Simulation summary

RPBE//rev-vdW-DF2 run on CH₃CH₂CHC adsorbed on the Pt(111) surface (remark: the same calculation in rev-vdW-DF2 missed its lab check) finished: reaction energy of formation from gaseous CH₄ and gaseous H₂ = 3.88 eV
r²SCAN+rVV10//rev-vdW-DF2 run on Al(CH₃CH(CH₂)CH₃)2 on the Al termination of Al₃Ta(110) (remark: the same calculation in rev-vdW-DF2 missed its lab check; some starts fell apart, so it may be short-lived) finished: energy of formation from Al(s), CH₄(g) and H₂(g) = 4.84 eV
RPBE//rev-vdW-DF2 run on CCHCHCCHCHCHCO adsorbed on the Rh(211) surface (remark: the same calculation in rev-vdW-DF2 missed its lab check) finished: ΔE_form with CH₄, H₂O and H₂ gases as the energy reference = 10.97 eV
optB88-vdW//rev-vdW-DF2 run on SiH₂I* on Si/Ti-terminated Ti₅Si₃(0001) (remark: the same calculation in rev-vdW-DF2 missed its lab check; the program warned about an electronic state) finished: ΔE_form with SiH₄, HI and H₂ gases as the energy reference = -3.20 eV